rhombohedral ScIn2AlO6 (R3, no. 146), Pb-for-Sc substitution, substituted fraction x = 1/4 by LDA (remark: doubtful: it includes the strain energy of another functional's geometry) → substitution energy 7.8 eV
monoclinic GeSi3O8 (P2/m, no. 10), Al-for-Si substitution (site 1 of 2), substituted fraction x = 1/12 by PBEsol → substitution energy 0.9 eV
monoclinic InGaAlAs3 (Cm, no. 8), Mg-for-Ga substitution (site 2 of 2), substituted fraction x = 1/6 by r2SCAN → substitution energy 0.3 eV
HfZr3CN3 (R3m), Sc substituting for Zr (site 2 of 3), 1 in 12 by PBEsol (remark: doubtful: it includes the strain energy of another functional's geometry) → substitution energy -0.1 eV
cubic La4BiSb3 (Pm-3m, no. 221), Te-for-Bi substitution, substituted fraction x = 1/4 by r2SCAN → substitution energy -1.6 eV
monoclinic PtPdTe2S2 (Pm, no. 6), Br-for-Te substitution (3-fold site), substituted fraction x = 1/8 by PBE+D3(BJ) → substitution energy 0.2 eV
trigonal Ge2SSe3 (P3m1, no. 156), Sb-for-Se substitution (site 1 of 3), substituted fraction x = 1/12 by r2SCAN (remark: doubtful: it includes the strain energy of another functional's geometry) → substitution energy 0.7 eV
hexagonal Ag3Cu2In (P-6m2, no. 187), Pd-for-Ag substitution (next to 12 Ag), substituted fraction x = 1/12 by PET-OMAD-S (machine-learned potential) → substitution energy -0.2 eV
Ge5Si (P3m1), B substituting for Si, 1 in 4 by PBEsol (remark: doubtful: it includes the strain energy of another functional's geometry) → substitution energy 1.0 eV
tetragonal Sr2HfRuO6 (I4/m, no. 87), Na-for-Sr substitution, substituted fraction x = 1/6 by SevenNet-0 (machine-learned potential) → substitution energy 2.8 eV
A15 Ti3Ir (Pm-3n, no. 223), Fe-for-Ir substitution, substituted fraction x = 1/8 by PET-OMat-S (machine-learned potential) → substitution energy 2.1 eV
tetragonal LuNi2B2C (I4/mmm, no. 139), Ag-for-Ni substitution, substituted fraction x = 1/10 by PBE → substitution energy 2.0 eV
ZrSSe (P3m1), Cl substituting for Se, 1 in 9 by PET-OMat-S+D3(BJ) (machine-learned potential) → substitution energy -1.2 eV
ScAl3N4 (Pmm2), Sn substituting for Al (site 2 of 2), 1 in 12 by r2SCAN (remark: doubtful: it includes the strain energy of another functional's geometry) → substitution energy 5.0 eV
Mo2S2SeTe (P3m1), Cl substituting for Te, 1 in 4 by SevenNet-l3i5 (machine-learned potential) (remark: doubtful: it includes the strain energy of another functional's geometry) → substitution energy -1.0 eV
trigonal Mo4SSe3Te4 (P3m1, no. 156), Sb-for-Te substitution (site 4 of 4), substituted fraction x = 1/12 by optB88-vdW (remark: doubtful: it includes the strain energy of another functional's geometry) → substitution energy 1.0 eV